{"compound": "Mo₃C₂Si", "space_group": "P6₃/mmc", "system": "Nb atom occupying a Mo lattice site (Nb_Mo) (6-fold site), 1 in 24", "method": "r2SCAN meta-GGA", "remark": "doubtful: the cells may differ in a second way, such as a distortion that only some of them made, so their differences needn't come from the stated change", "N(E) within ~0.4 eV of E_F [states/eV per atom]": 0.616}
{"compound": "Hf₂SnS₆", "space_group": "P3̄1m", "system": "isolated sheet, 1 layer", "method": "optB88-vdW", "electron affinity (EA) [eV]": 6.1}